* hydroxylated α-Al2O3(0001), with 15.3 bridging OH per nm², C atom (bonded to 3 H and C; one of 6 alike) of intact adsorbed Al(iBu)3, coverage 0.73 per nm²: HSE06 ΔSCF on r²SCAN+rVV10 geometries (remark: its lab check passed, but had no case like this) C 1s BE (vs. E_vac of the adsorbate-free surface, one-point calibration to experiment) 288.63 eV
* hydroxylated monoclinic HfO2(-111), with 2.3 terminal OH and 2.3 bridging OH per nm², surface O atom (bonded to Hf, and to Hf of the adsorbate; accepting an H bond from O; 0.1 Å above the adsorbate-free surface's top heavy atom) beside the adsorbed product of the step O-Hf(OtBu)3* + H2O → O-Hf(OH)(OtBu)2* + tBuOH (earlier: Hf(OtBu)4 binds at O-H and loses OtBu as tBuOH), coverage 0.76 per nm²: PBEsol ΔSCF on r²SCAN+rVV10 geometries (remark: its lab check passed, but had no case like this; the product may have lower forms) O 1s BE (vs. E_vac of the adsorbate-free surface, one-point calibration to experiment) 535.14 eV, O 1s binding energy shift relative to the substrate peak -0.21 eV
* (101)-oriented alpha-cristobalite SiO2 with a silanol number of 4.9 OH/nm2 (all single silanols), reaction O-H* + SnMe(NMe2)3 → O-Sn(NMe2)3* + CH4 (first ligand exchange), A_cell = 1.63 nm²: r²SCAN+rVV10 vibrational zero-point contribution to the energy barrier from the adsorbed state -0.13 eV, ΔZPE (separated reactants → transition state) -0.13 eV, ΔE_ZPE for reactant adsorption before reaction 0.00 eV, ΔZPVE from isolated reactants to isolated products -0.05 eV
* SiO2/4H-SiC(11-20) interface, Si atom (bonded to 2 O at 1.62 to 1.63 Å and 2 C at 1.79 to 1.89 Å; 2.4 Å from the defect's centre; 0.1 Å into the amorphous SiO2 from the interface) at N on C's site with added H (charge 0; 2.1 Å into the 4H-SiC from the interface) in a stack: HSE06 ΔSCF (remark: atoms' shifts narrowly missed their lab check; one small model of the interface; the frozen core made Si's shifts 12% too large in test molecules; includes this model's interface dipole) Si 2p binding energy minus its average over interior sites of the 4H-SiC without the defect 0.64 eV
* ZrSiO4 (space group I4_1/amd), Cr_Si: r²SCAN with HSE06 band edges (remark: this method missed its lab check) maximum stable charge state, q_max 2 e, lowest charge state that is stable -2 e
* dissociative electron attachment to ZrCl3N(SiMe3)2 in the gas phase yielding the ZrCl3⁻ anion and the neutral •N(SiMe3)2 radical, hmds: bis(trimethylsilyl)amido: B2GP-PLYP-D3(BJ)//ωB97X-D3(BJ) (remark: not checked against measurements; a ground state's spin is unsure; spin-contaminated) 0 K thermochemical threshold energy 3.64 eV
* B20 RuSi, Mn_i: r²SCAN with HSE06 band edges (remark: an unsure finite-size correction; a lower state may be missing; spin-orbit coupling matters here, and is left out; less sure for a partly filled d or f shell; a charge may not be stable; this method missed its lab check) E(0/-) - E_VBM 0.55 eV, E_CBM - E(0/-) 0.19 eV
* a-Ga-Zn-O (cation ratio Ga:Zn = 5:1), O atom (neighbours Ga at 1.83 Å (which has 4 O), Ga at 1.89 Å (5 O), Ga at 1.93 Å (3 O); 3.0 Å from the defect) at an O vacancy (charge 0; the missing O was bonded to 3 Ga; nearest metals Ga at 1.5 Å, Ga at 1.6 Å, Ga at 2.3 Å, Ga at 3.4 Å and Ga at 3.4 Å): r²SCAN with half a core hole (remark: such values missed their lab check; a learned potential made the glass) defect-induced shift of the same atom's O K-edge onset -0.27 eV, ΔE_centroid (O K-edge XAS, relative to the same atom without the defect) -0.05 eV
* interstitial O near the interface of HfO2 on Ge(001), 7.2 Å into the Ge from interface 2, the lower (001) face of Ge against HfO2, bonded to 2 Ge at charge 0: HISS (remark: one site in one model; shallow levels aren't counted) thermodynamically stable charge state across the entire band gap of Ge 0.00 e
* w-AlN, Zr_Al–Hf_Al center, charge -1, spin 1/2, about Cs symmetry, nucleus: Al with 4 N at 1.88 to 1.90 Å, 5.41 Å from the atom with the most spin, mean of 2 alike: DD-PBE0 on HSE06 geometries ²⁷Al C_Q 1.81 MHz, net unpaired spin inside the atomic Voronoi polyhedron 0.002 electrons
* Zn substituting for Zr in amorphous Ru50Zr50, arithmetic mean over sites: RPBE on r²SCAN geometries (remark: not checked against measurements; a learned potential made the glass; only 1 site gave a value) substitution energy relative to bulk Zn and bulk Zr 1.13 eV
* bare W(100), one impact of a neutral 25 eV He atom, incident along the normal, on a line that passes 1.81 Å from W at the top and 1.89 Å from W at the top, slab at 0 K, depths below the host's highest atom, negative above it: r²SCAN molecular dynamics (remark: one trajectory, not a mean) instantaneous separation r between the projectile and its nearest neighbour at 12.2 fs 1.33 Å, instantaneous separation r between the projectile and its nearest neighbour at 14.5 fs 1.39 Å, instantaneous separation r between the projectile and its nearest neighbour at 24.6 fs 1.02 Å, instantaneous separation r between the projectile and its nearest neighbour at 38.6 fs 1.64 Å, instantaneous separation r between the projectile and its nearest neighbour at 75.2 fs 1.33 Å, instantaneous separation r between the projectile and its nearest neighbour at 122.8 fs 1.45 Å
* Cl-Si(100)(2×1) with one Si-Cl bond on each dimer atom, one impact of a neutral 75 eV Ar atom, along the surface normal, aimed 0.1 Å off the midpoint of the widest opening between the top atoms, line of flight 1.90 Å from Si 1.2 Å down and 0.15 Å from Si 2.5 Å down from the top, substrate at 0 K: r²SCAN molecular dynamics (remark: one trajectory, not a mean) closest-approach distance r_min of the projectile to any chlorine atom 2.60 Å, closest-approach distance r_min of the projectile to any silicon atom 1.27 Å, largest kinetic energy acquired by a recoiling Si atom of the target 60.95 eV, largest kinetic energy acquired by a recoiling Cl atom of the target 0.12 eV
* precursor complex for gas-phase protolysis, Mo(N(CH3)2)4 + N2H4 → Mo(N(CH3)2)3(NH2NH) + HN(CH3)2, multiplicity = 1: ωB97X-D3(BJ) H–N distance (bond formed in the reaction) 2.06 Å, H–N Mayer BO (bond made in the reaction) 0.00
* Mo (space group Im-3m), ordered alloy with vanadium at a site fraction x = 1/16 on the molybdenum sublattice, neutral Mo15V supercell, space group Pm-3m, uniaxial tension along [100], transverse stresses relaxed: RPBE (remark: not checked against measurements; earlier instabilities weren't tested) ideal tensile strength (first maximum of the true stress) 27.1 GPa, engineering tensile strain at peak stress 12.5 %
* surface reaction PFO_ads → PO_ads + F_ads on single-crystal Rh(100): rev-vdW-DF2 (remark: this method missed its lab check) activation energy from the adsorbed reactant 1.04 eV
* bare MgO(100), band of the O-Si stretch of Si bonded to three C and O (one mode per cell) at the reacting site after the step SiMe3(NMe2) → SiMe3* + NMe2*, 1.4 nm² cell: r²SCAN+rVV10 (remark: not checked against measurements; the product may have lower forms) surface-normal component of the infrared intensity per cell 34 km/mol
* a Ga vacancy near the interface of SiO2 on the polar faces of Al0.25Ga0.75N, 5.8 Å into the Al0.25Ga0.75N from interface 1, the metal face, (0001), of Al0.25Ga0.75N against SiO2, at a site bonded to 4 N: TASK (remark: one site in one model; the defect moves or rebonds away from this site; not converged with the cell's size; a broken-symmetry spin state; the same calculation in HSE06 missed its lab check) defect effective U parameter centered on charge state +1 -0.12 eV
* bare rutile TiO2(110), ordered monolayer of the amine C12H27N (R-NH2 → RNH2*, R = dodecyl), 2.61 molecules per nm², 1 per cell: r²SCAN+rVV10 on rev-vdW-DF2 geometries (remark: not checked against measurements; sensitive to the slab's thickness) energy change per molecule on reaction of the gas with the uncoated surface (negative if energy is released) -2.43 eV
* the reaction SiH3F* → SiH2F* + H* on Ni/Si-terminated NiSi(010) (axes b < a < c): rev-vdW-DF2 (remark: this method missed its lab check; the barrier may be too low, as DFT didn't follow the whole path) activation energy from the adsorbed reactant 0.14 eV, TS energy vs. gas-phase reactant -0.76 eV
* amorphous Ga2O3 (a-Ga2O3), O atom (bonded to 3 Ga; 2.72 Å from the defect) at an O vacancy holding one H (charge +1; as H on metal; the missing O was bonded to 3 Ga; nearest metals Ga at 1.7 Å, Ga at 1.9 Å, Ga at 2.3 Å, Ga at 3.0 Å and Ga at 3.7 Å): r²SCAN (remark: not checked against measurements; a learned potential made the glass; without the cell's charged background, about 0.2 eV higher per unit of positive charge; with the core hole its sign may differ) initial-state contribution to the O 1s binding energy shift from the average over O atoms in the defect-free film 0.38 eV, initial-state ΔBE(O 1s) vs. the same atom without the defect 0.02 eV
* dissociation of cyclo[CH2CH2CH2CHCH2CH2CHCH]* into COD* and H* on the Pt(111) surface, cod: 1,5-cyclooctadiene: r²SCAN+rVV10//rev-vdW-DF2 (remark: not checked against measurements) ΔE_rxn (species adsorbed separately) -0.11 eV
* wurtzite ZnO (space group P6_3mc), Na_Zn: DD-RSH-CAM (remark: not converged with the cell's size; the host's gap may be too wide; this method missed its lab check) E(+/0) - E_VBM 0.90 eV, E_CBM - E(+/0) 3.04 eV
* ZrCp(NMe₂)₃ on the bare (100) face of Cu, adsorbed as the whole molecule, 0.99 per square nanometre: r²SCAN+rVV10 shortest adsorbate–surface N–Cu distance 2.14 Å, largest Δd(Zr-N) on adsorption 0.120 Å, largest Δd(Zr-C) on adsorption 0.086 Å, largest Δd(C-N) on adsorption 0.018 Å
* surface-hydroxylated m-ZrO2(-111) having 4.5 bridging hydroxyls (OH) per nm² and then taking up 3.0 HCl/nm², 1.33 nm² slab cell: r²SCAN+rVV10 (remark: a rebuilt layer, which a real surface needn't reach; from a provisional projection) ⟨ICOHP⟩ of intact Zr–O back bonds, before modification, surface Zr sites taking up 1 added Cl -4.06 eV, avg. ICOHP (Zr–O back bonds, intact), after modification, surface Zr bound to 1 added Cl -4.08 eV
* amorphous indium gallium zinc oxide with an atomic ratio of In:Ga:Zn = 3:2:1, O atom (neighbours Ga at 1.97 Å (which has 4 O), Zn at 1.99 Å (4 O), In at 2.18 Å (5 O), In at 2.22 Å (6 O); 2.63 Å from the defect) at an O vacancy holding one H (charge +1; as H on metal; the missing O was bonded to 1 In, 1 Ga and 1 Zn; nearest metals Ga at 1.7 Å, In at 2.0 Å, Zn at 3.2 Å, Ga at 3.2 Å and In at 3.7 Å): HSE06 on r²SCAN geometries (remark: such values missed their lab check; a learned potential made the glass; includes a lasting rearrangement of the glass) ¹⁷O quadrupolar coupling constant C_Q 1.84 MHz, quadrupolar asymmetry 0.61
* hexagonal InN (P63mc) with Se substituting for 6.25% of the N atoms (2.0×10²¹ cm⁻³), periodic doping, neutral charge state, lattice vectors held at pristine r2SCAN values, 3m symmetry at the dopant: r²SCAN (remark: not checked against measurements) average distance from Se to its nearest neighbors 2.516 Å, minimum nearest-neighbour distance of Se 2.499 Å, maximum nearest-neighbour distance of Se 2.567 Å, Se off-center displacement 0.17 Å, mean bond distance between the atom to be replaced and its first neighbours in the perfect host crystal 2.163 Å
* amorphous GeO2, reaction Ge-O + NH3 → Ge-NH2 + H-O of one molecule with one Ge-O bond, mean over 3 typical bonds: r²SCAN+rVV10 (remark: this method missed its lab check on reaction energies; a learned potential made the glass; at some sites the attacked bond doesn't fully break; at some sites it includes a lasting rearrangement of the glass) energy of reaction from the separated gas molecule and glass, negative when energetically favored 0.02 eV
* wurtzite AlN with Mg and Hf substituting for 12.5% and 12.5% of all cations, respectively, and occupying entire [0001] cation columns, free of stress, Al36Mg6Hf6N48 per cell, coherent 180° polarization switching through the hexagonal layered form: r²SCAN+rVV10 (remark: this method missed its lab check; real films switch at far lower fields) ideal coercive field from the steepest point of the switching energy profile, forward 21.2 MV/cm, intrinsic coercive field from the maximum slope of the switching path, backward 20.5 MV/cm
* OsSi (space group Pm-3m), free-standing 2.97 nm thick (111) film, 35 atomic layers, both faces Si-terminated, 300 K, current along [10-1]: PBEsol + non-self-consistent spin-orbit coupling on rescaled r²SCAN geometries (remark: not checked against measurements) ballistic conductance per unit width 10.4 G₀/nm, ballistic conductance normalised to cross-sectional area 0.272 ×10¹⁵ S/m², conductance per unit cross section relative to bulk in the ballistic limit 0.794, (σ/τ)/(σ/τ)_bulk at equal constant τ 0.492
* ZrC (space group Fm-3m), cobalt diffusion via vacancies, substitutional on the Zr site, paired with V_Zr: r²SCAN (remark: this method missed its lab check; a lower path may be missing) E_a for diffusion at constant c_v 1.98 eV
* amorphous SiOCN containing 11 atomic percent hydrogen (modeled as Si40O40N18C10H14), reaction Si-C + H2S → Si-SH + H-C of one molecule with one Si-C bond, one 1.98 Å Si–C bond selected for low transition-state and low product energies, attacked Si with 2 O, 1 N and 1 C neighbours, leaving C with 2 H and 2 Si neighbours at 97°, 109° and 140° to the bond: transition-state theory on r²SCAN+rVV10 (remark: not checked against measurements; the glass is a bond-switching model; may be several orders of magnitude too high; no tunnelling or back reaction) log10 of the rate constant in s⁻¹ from the pre-reaction complex at 25 °C -4.2